Simulation summary

WC gives Pb replacing vanadium in K₂H₂VOF₅ (space group #15) (1 out of 4) (remark: doubtful: it includes the strain energy of another functional's geometry) a substitution energy of 2.62 eV.

r2SCAN predicts that the (100) surface of Fe₂NpSi₂ (space group #139) (thickness t = 7.8 Å) (remark: doubtful: the cell isn't fully relaxed) has a work function of 3.98 eV.

r2SCAN+D3(BJ)-ATM+SOC predicts that the (0001) surface of D024 Pt₃Ti (thickness t = 4.5 Å) has a density of states within about 0.2 eV of the Fermi level of 1.203 states/eV per atom.

LDA gives a (001)-oriented film of CdNaRbO₂ (around 7 Å in thickness, indices relative to the ordered structure's axes, outermost Rb exchanged for K) an ionization potential of 4.18 eV.

PBEsol predicts that ordered In₀.₅Al₀.₅SbAs₂ (space group #82) has a volume of 29.3 Å³ per atom.

r2SCAN+D3(BJ)-ATM predicts that InSc₂MgN (space group #123) has a density of states within about 0.4 eV of the Fermi level of 0.197 states/eV per atom.

PBEsol gives the (010) surface of Co₃Mn₂Ta (space group #65) (thickness t = 12.3 Å) a mean distance to the nearest neighbour of 2.437 Å, a distance between the film's outermost nuclei of 10.39 Å and a shortest distance between two atoms of 2.327 Å.

PBEsol predicts that β-bismuth tantalate has a formation energy of -2.29 eV per atom.

r2SCAN0 predicts that N replacing O in scandium oxyfluoride (space group #62) (1 out of 16) has a computed gap between filled and empty levels of 4.062 eV, a net spin moment of the cell of 1 μB and a largest spin moment on one atom of 0.760 μB.

HSE06 gives a neutral C interstitial in Zr4NiGe (space group I422) (24-atom cell, from the pure elements) (remark: doubtful: it includes the strain energy of another functional's geometry) a formation energy of -0.50 eV.

r2SCAN gives Al₆FeMnSc₈ (space group #139) a density of 3.462 g/cm³, a mean distance to the nearest neighbour of 2.897 Å, a lattice constant a of 4.717 Å, a lattice constant c of 27.26 Å, a mean distance from Fe to its 8 nearest neighbours of 2.849 Å and a mean distance from Mn to its 8 nearest neighbours of 2.849 Å.

LDA gives the (112̄0) surface of SrBaPBr (space group #160) (thickness t = 9.0 Å) an electron affinity of 2.44 eV.

HSE06+D3(BJ) predicts that a 2D slab of In₂Sb₄Se₄Te₅ (space group #8) (2L) has a computed band gap of 0.62 eV.

HSEsol predicts that CuIr₄ (space group #87) has a density of states within about 0.4 eV of the Fermi level of 0.619 states/eV per atom, a shear modulus (Hill average) of 195.9 GPa, a Young's modulus (Hill average) of 497.9 GPa, an elastic constant C11 of 577.8 GPa, an elastic constant C12 of 252.5 GPa and an elastic constant C13 of 259.0 GPa.

SevenNet-l3i5 (machine-learned potential) predicts that Ca substituting for Sc in 2H-ScCuO2 (space group P63/mmc) (1 in 8) has a substitution energy of 2.06 eV.

r2SCAN predicts that the (0001) surface of Ti3W4 (space group R-3m) (19.0 Å film) has a mean distance to the nearest neighbour of 2.658 Å, a distance between the film's outermost nuclei of 17.68 Å and a shortest distance between two atoms of 2.453 Å.